1. monoclinic Ag7Au2Cu (space group #6): PET-OMat-S (machine-learned potential) ΔEf 0.0 eV/atom
2. trigonal Ga3AlP2Sb2 (space group #156): DFT-r2SCAN ΔEf -0.3 eV/atom
3. monoclinic VPtS4 (space group #12): r²SCAN+rVV10 ΔEf -0.8 eV/atom
4. PtCu4 (space group I4/mmm): DFT-HSE06 (remark: doubtful: it includes the strain energy of another functional's geometry) ΔEf -0.1 eV/atom
5. PtCu6 (space group R-3): DFT (LDA) (remark: doubtful: it includes the strain energy of another functional's geometry) ΔEf -0.1 eV/atom
6. orthorhombic Ge9C (space group #44): vdW-DF2 (remark: doubtful: it includes the strain energy of another functional's geometry) ΔEf 0.3 eV/atom
7. tetragonal ZrTa5Nb4 (space group #123): DFT-HSE06 (remark: doubtful: it includes the strain energy of another functional's geometry) ΔEf 0.0 eV/atom
8. orthorhombic Sc2Ti2SiGe (space group #74): WC (remark: doubtful: it includes the strain energy of another functional's geometry) ΔEf -0.8 eV/atom
9. Na4BaAs2 (space group R-3m): OFR2 (remark: doubtful: it includes the strain energy of another functional's geometry) ΔEf -0.7 eV/atom
10. monoclinic strontium pyrotantalate (space group #12): DFT-r2SCAN ΔEf -3.2 eV/atom
11. hexagonal Zr3RhPd2Al3 (space group #189): DFT-PBEsol ΔEf -0.8 eV/atom
12. monoclinic Ta2Nb2CN3 (space group #8): WC (remark: doubtful: it includes the strain energy of another functional's geometry) ΔEf -1.1 eV/atom